Computed values

r2SCAN meta-GGA gives Ca2NiRhGe2 in P-4m2 a CIELAB lightness L* of 73, a CIELAB a* (+ red, − green) of 0.00, a CIE 1976 b* coordinate of 2 and a colour coordinate C* (CIELAB) of 2.
r2SCAN meta-GGA predicts that Zr2CrPt9 in P4/mmm has a modulus of rigidity of 99.0 GPa, an elastic modulus (E) of 260 GPa, a lateral contraction ratio ν of 0.32, a ρ of 17.4 g cm⁻³, an inverse volume compressibility of 235 GPa and an AU of 0.33.